compound	symmetry	system	functional	remark	total spin moment m_s of the cell [μB]	maximum spin magnetic moment on a single atom [μB]
Mg₃Al₂O₆	R3m, no. 160	point defect Sb_Mg (site 2 of 3), 1 in every 12 substituted	DFT-PBE	-	1	0.404
dilithium metasilicate (Li₂SiO₃)	Cmc2₁, no. 36	neutral point defect Li_Si, calculated in a cell of 48 atoms	DFT-r2SCAN	-	3	1.023
vacancy-ordered double perovskite rubidium chloroplatinate	-	point defect Se_Cl, doped with 16.7% selenium	DFT-PBE	-	1	0.428
PtPd2	P-3m1	Co substituting for Pd (next to 12 Pd), 1 in 16	r²SCAN+rVV10	-	9.724	2.406
MgCdZnTe₃	P3m1, no. 156	point defect Bi_Te (next to 4 Cd), 1 in every 18 substituted	optB88-vdW	doubtful: the moment doesn't fit the electron count, so bands are partly filled on this k-mesh	0.555	0.213
LiMgVO₄	Cmcm, no. 63	neutral point defect v_Li, calculated in a cell of 28 atoms	DFT-PBE	doubtful: the moment doesn't fit the electron count, so bands are partly filled on this k-mesh	0.813	0.113
AlGaZnO₄	R3m, no. 160	point defect N_O (next to 3 Ga), doped with 25% nitrogen	LDA+U	-	1	0.510
CdI2	-	S substituting for I in a sheet, under +1% of biaxial strain in its plane, 7.14% S	DFT (LDA)	-	1	0.683
Sn2GeSiO8	C2	Sb substituting for Sn, 1 in 4	PBE+D3(BJ)	-	1	0.202
Mg₂GeSiN₄	Pc, no. 7	point defect C_N (site 4 of 4), 1 in every 16 substituted	DFT-PBE	-	1	0.783
hafnium zirconate (HfZrO₄)	P4̄m2, no. 115	point defect Bi_Zr, 1 in every 4 substituted	DFT-r2SCAN	-	1	0.162
TiSiC2	P3m1	neutral C vacancy (next to 1 Si and 3 Ti), 36-atom cell	DFT-PBEsol	doubtful	0.414	0.065
diamond-cubic Ge	Fd-3m	N substituting for Ge, 6.25% N	DFT-PBE	doubtful	0.260	0.031
LaScSi₂O₇	C2, no. 5	point defect N_O (site 3 of 4), doped with 4.76% nitrogen	DFT-PBE	-	1	0.532
CdCl2-type nickelous iodide	R3̄m, no. 166	neutral point defect Iᵢ, calculated in a cell of 24 atoms	rev-vdW-DF2	doubtful	0.001	1.066
Sn₃S₂Se₄	P3̄m1, no. 164	point defect P_S, doped with 12.5% phosphorus	vdW-DF-C09	doubtful: the moment doesn't fit the electron count, so bands are partly filled on this k-mesh	0.787	0.253
Ga2SeS	P-6m2	Cl substituting for S, 1 in 8	rSCAN	doubtful: the moment doesn't fit the electron count, so bands are partly filled on this k-mesh	0.778	0.045
Ga₂AlN₃	P3m1, no. 156	point defect C_N (next to 4 Ga), biaxially strained by +4.5% in the (0001) plane ({111} in cubic notation), substituted fraction 1/12	DFT-PBEsol	doubtful: the moment doesn't fit the electron count, so bands are partly filled on this k-mesh	0.541	0.121
theta-aluminum(III) oxide	-	point defect N_O (site 2 of 3), doped with 16.7% nitrogen	PBE+D4	-	1	0.877
Pb₂HfSnO₆	Amm2, no. 38	point defect N_O (site 5 of 5), doped with 8.33% nitrogen	DFT-PBE	-	1	0.494
wurtzite aluminium nitride	-	neutral point defect Hᵢ, calculated in a cell of 48 atoms	DFT-PBE	-	1	0.483
zircon-type BNbO₄	-	neutral point defect V_B, calculated in a cell of 36 atoms	DFT-PBEsol	doubtful: the moment doesn't fit the electron count, so bands are partly filled on this k-mesh	2.846	0.481
Li₂PdO₂	Immm, no. 71	neutral point defect V_Pd, calculated in a cell of 45 atoms	revPBE	doubtful: the moment doesn't fit the electron count, so bands are partly filled on this k-mesh	1.778	0.268
Al₂BAs₃	P3m1, no. 156	point defect Si_B (site 2 of 2), 1 in every 6 substituted	DFT-PBE	doubtful	0.375	0.050
SnGeO₄	Cmmm, no. 65	neutral point defect V_Sn, calculated in a cell of 24 atoms	r²SCAN+D3(BJ)-ATM	-	4	0.733
MgZn₂Te₃	P3m1, no. 156	point defect P_Te (next to 1 Mg and 3 Zn), doped with 8.33% phosphorus	AM05	doubtful	0.395	0.077
monoclinic GaAlO₃	-	point defect Mg_Ga, doped with 25% magnesium	DFT-PBE	-	1	0.158
cubic strontium titanium trioxide	Pm3̄m, no. 221	point defect N_O, doped with 16.7% nitrogen	SCAN	-	1	0.294
YScInN₃	I4mm, no. 107	neutral point defect V_N (next to 1 In, 4 Sc and 1 Y), calculated in a cell of 30 atoms	vdW-DF-cx	doubtful	0.147	0.025
InGa₃Se₄	P3m1, no. 156	point defect Zn_Ga (site 2 of 3), 1 in every 12 substituted	DFT (LDA)	doubtful	0.000	0.000
HfZrS₂Se₂	P3m1, no. 156	point defect As_S (next to 3 Hf), 1 in every 8 substituted	DFT-PBE	doubtful	0.002	0.000
cubic strontium zirconium trioxide	-	point defect N_O, doped with 8.33% nitrogen	optB88-vdW	-	1	0.393